Computed values

When Ni2Ag3 (space group R-3m) is calculated with PBEsol (remark: without LO-TO splitting), the ω_max(Γ) is 242 cm^-1. When TiTaCo2Si2 (space group Amm2) (under biaxial strain of -2.4% in the (010) plane) is calculated with PBEsol, the cell volume per atom is 12.7 Å3/atom. When NbRh2Cu (space group Fm-3m) is calculated with LDA, the ΔE_f is -0.36 eV atom⁻¹. We ran PBEsol on Ga2Al3As5 (space group I-4m2) and found that its lowest optical phonon frequency at Γ (imaginary shown as negative) is 64.07 cm^-1. When NbPd2 (space group Immm) is calculated with PET-OMAD-S (machine-learned potential), the incompressibility is 203 GPa. When FrRb2Ag3P2 (space group R-3m) is calculated with MS2, the m_h* (harmonic average over directions) is 0.597 m_0. We ran r2SCAN+SOC on InGa5P3Bi3 (space group P3m1) and found that its mean density of states in a window of roughly ±0.4 eV centred on E_F is 0.160 states/eV per atom. We ran r2SCAN on GeSi2 (space group C2/m) and found that its cell volume per atom is 20.9 Å3/atom.